Simulation summary

crystal	system	method	remark	result
a-Si3N4 with 4.3 NH2/nm² and 4.3 NH/nm²	reaction SiMe3(NHSiMe3) → hmds* + H* (by N-H scission, opening one of the surface's Si-N bonds; SiMe3(NHSiMe3) = hexamethyldisilazane), simulation cell cross-section 1.16 nm²	r2SCAN+rVV10	one patch of a glass that a learned potential made; the saddle covers only part of the step; the slab has a lower form	QTAIM charge of the reacting Si atom at the transition state 3.11 e; QTAIM charge of the reacting H atom at the transition state 0.45 e
α-cristobalite SiO2(101) with 4.9 F atoms per nm²	etch step (*O)2SiF2 + HF(g) + H2O(g) → (*O)SiF3 + *OH + H2O(g) (HF breaking the Si-O back bond, with H2O as the proton's relay; once the site has reacted with 1 HF), 1.63 nm^2 surface supercell	r2SCAN+rVV10	-	Bader atomic charge of the reacting silicon atom in the transition-state structure 3.39 e; Bader atomic charge of the reacting fluorine atom in the transition-state structure -0.85 e